Task: estimate the DFT-PBEsol result for Sr9P5N in #8.
Answer: hole mass (harmonic mean over directions) 0.796 m_e and highest zone-centre vibration of the computed cell 321.0 cm⁻¹

Task: estimate the TASK result for AgAlSiTeSe3 in #1 (remark: doubtful).
Answer: hole mass (harmonic mean over directions) 1.289 m_e